Cr(In) in c-indium oxide (at the 24d position, 6 × O at ⟨d⟩ = 2.19 Å) was studied in DFT (r2SCAN) (remark: this charge state isn't settled), where its nearest-neighbor Cr-O distance (charge state 0) equals 2.02 Å and its Cr displacement from the ideal lattice site, charge state 0 equals 0.04 Å.